Calculated properties

DFT-r2SCAN run on ruthenium nickel palladium silicide Ru4NiPd3Si4 in I-42m (remark: doubtful) finished: E_form = -0.33 eV atom⁻¹
DFT-PBEsol run on silver cadmium aluminum sulfide AgCdAlS3 in Cm finished: m_e* = 0.17 m₀
HSEsol run on barium cadmium sulfide BaCd2S3 in Immm (remark: doubtful) finished: reciprocal of the direction-averaged inverse hole effective mass = 0.533 m₀
HSE06+D3(BJ) run on PN2Cl5 in P1 finished: calculated direct band gap = 4.387 eV
DFT-PBEsol run on Cd5BeS4Se2 in Pmm2 finished: E_form = -0.64 eV atom⁻¹
DFT-PBEsol run on Au2Cu3 intermetallic in R-3m finished: DOS near E_F (about ±0.2 eV) = 0.308 states/eV per atom, arithmetic mean of the Voigt and Reuss shear moduli = 44.61 GPa, Young's modulus (Voigt–Reuss–Hill average) = 121.9 GPa, elastic stiffness constant C11 = 213.6 GPa, elastic stiffness constant C12 = 118.7 GPa, elastic stiffness constant C13 = 110.5 GPa
RPA@r²SCAN run on AgCd2GaO4 in I-42m finished: E_form = -1.27 eV atom⁻¹
r²SCAN+D4 run on InOF in P2_1/c (remark: doubtful) finished: orientationally averaged electronic relative permittivity ε_r,∞ = 3.492, long-wavelength refractive index n_∞ averaged over polarisation directions = 1.869
DFT-PBEsol run on TiVMoIr in F-43m finished: K_0 = 253 GPa
DFT-HSE06 run on hafnium vanadium boride HfVB2 in Amm2 finished: calculated VBM–CBM gap = 0.00 eV
DFT-PBEsol run on Cd3Zn3S2Te4 in Cm, +0.5% biaxial strain parallel to (001) finished: volume per atom = 27.9 Å^3/atom
DFT-r2SCAN run on 27R-SiC in R3m, +0.8% biaxial strain parallel to (0001) finished: unit-cell edge length a = 3.103 Å, c = 67.91 Å, mass density = 3.176 g cm⁻³, mean NN distance = 1.892 Å, shortest Si nearest-neighbour distance = 1.890 Å, longest Si–neighbour distance in the first coordination sphere = 1.898 Å; vs expt.: unstrained SiC (27R, R3m): a = 3.073, c = 67.86 Å, density 3.21 g/cm³
DFT-r2SCAN run on Ca2FeWO6 in Fm-3m finished: minimum optical phonon frequency ω_min at the Γ point (imaginary modes negative) = -213.8 cm^-1
DFT-r2SCAN run on rubidium potassium gold carbide RbKAu2C4 in I4/mmm finished: ε(0) = 7.9
rMS-RPBEl run on scandium bismuth sulfide ScBiS2 in C2/c (remark: doubtful: it includes the strain energy of another functional's geometry) finished: E_form = -1.18 eV atom⁻¹
PET-OMAD-S+D3(BJ) (machine-learned potential) run on Ag2CdSiS4 in Pmn21, +1.6% biaxial strain in the (010) plane, other dimensions held (remark: without LO-TO splitting) finished: highest optical phonon frequency at Γ = 513 cm^-1